DFT results

With DFT-r2SCAN, we obtain for amorphous Ru50Ta50 with one Ru atom replaced by Al (average over sites) (remark: not checked against measurements; a learned potential made the glass; only 1 site gave a value; sites were chosen for an easy hop of the host's atom) a binding energy to a neighbouring Ru vacancy (positive if they attract) of -0.10 eV and a barrier to hop into a neighbouring Ru vacancy of 0.95 eV.
With PBEsol on r2SCAN geometries, we obtain for Zr on Ru's site in amorphous Ru50Ta50 (mean over sites) (remark: not checked against measurements; a learned potential made the glass; some hops differ from the host atom's; only 2 sites gave a value; sites were chosen for an easy hop of the host's atom) a binding energy to a neighbouring Ru vacancy (positive if they attract) of 0.51 eV.
Calculations on amorphous Ru50Ta50 with one Ru atom replaced by Mo (average over sites) with PBEsol on r2SCAN geometries (remark: not checked against measurements; a learned potential made the glass; only 2 sites gave a value; sites were chosen for an easy hop of the host's atom) yield a binding energy to a neighbouring Ru vacancy (positive if they attract) of -0.06 eV and a barrier to hop into a neighbouring Ru vacancy of 0.40 eV.
Calculations on amorphous Ru80P20 with one Ru atom replaced by Rh (average over sites) with RPBE on r2SCAN geometries (remark: not checked against measurements; a learned potential made the glass; sites were chosen for an easy hop of the host's atom) yield a binding energy to a neighbouring Ru vacancy (positive if they attract) of 0.10 eV and a barrier to hop into a neighbouring Ru vacancy of 0.84 eV.
Calculations on amorphous Ru46W28N26 with one Ru atom replaced by Ir (average over sites) with DFT-r2SCAN (remark: not checked against measurements; a learned potential made the glass; only 2 sites gave a value; sites were chosen for an easy hop of the host's atom) yield a binding energy to a neighbouring Ru vacancy (positive if they attract) of 0.01 eV.
With PBEsol on r2SCAN geometries, we obtain for amorphous Ru70Ta30 with one Ru atom replaced by Mo (average over sites) (remark: not checked against measurements; a learned potential made the glass; some hops differ from the host atom's; sites were chosen for an easy hop of the host's atom) a binding energy to a neighbouring Ru vacancy (positive if they attract) of 0.15 eV.
Calculations on amorphous Ru70Ta30 with one Ru atom replaced by Ir (average over sites) with DFT-r2SCAN (remark: not checked against measurements; a learned potential made the glass; sites were chosen for an easy hop of the host's atom) yield a binding energy to a neighbouring Ru vacancy (positive if they attract) of 0.02 eV and a barrier to hop into a neighbouring Ru vacancy of 0.49 eV.
Calculations on Ta on Ru's site in amorphous Ru50Ta50 (mean over sites) with DFT-r2SCAN (remark: not checked against measurements; a learned potential made the glass; only 2 sites gave a value; sites were chosen for an easy hop of the host's atom) yield a binding energy to a neighbouring Ru vacancy (positive if they attract) of -0.04 eV and a barrier to hop into a neighbouring Ru vacancy of 0.45 eV.
Calculations on amorphous Ru50Zr50 with one Ru atom replaced by W (average over sites) with PBEsol on r2SCAN geometries (remark: not checked against measurements; a learned potential made the glass; some hops differ from the host atom's; sites were chosen for an easy hop of the host's atom) yield a binding energy to a neighbouring Ru vacancy (positive if they attract) of -0.39 eV.
With RPBE on r2SCAN geometries, we obtain for amorphous Ru50Ti50 with one Ru atom replaced by Al (average over sites) (remark: not checked against measurements; a learned potential made the glass; sites were chosen for an easy hop of the host's atom) a binding energy to a neighbouring Ru vacancy (positive if they attract) of -0.19 eV and a barrier to hop into a neighbouring Ru vacancy of 0.38 eV.